Simulation summary

Within DD-RSH-CAM, a C atom occupying a Mo lattice site in 2H-MoTe2 in P63/mmc, hexagonal (remark: this charge state isn't settled) is found to have a distance from the C atom to its nearest neighbour, Mo (charge +2) of 1.95 Å, a displacement of the C atom from the lattice site (charge +2) of 2.76 Å, a distance from the C atom to its nearest neighbour, Mo (charge +1) of 1.96 Å, a displacement of the C atom from the lattice site (charge +1) of 2.74 Å, a distance from the C atom to its nearest neighbour, Mo (charge 0) of 1.95 Å and a displacement of the C atom from the lattice site (charge 0) of 2.71 Å.